{"formula": "silicon containing 7×10¹³ boron atoms/cm³ and strained by −0.6%", "xc": "VASP (PBEsol)", "remark": "the next with an even envelope", "energy separation to the next level [meV]": 15.6}
{"formula": "strained GaAs:Ge with N_Ge = 1×10¹³ cm⁻³ and ε = −0.31%", "xc": "effective-mass theory with HSE06 parameters and dopant level", "remark": "the next with an even envelope", "energy separation to the next level [meV]": 12.4}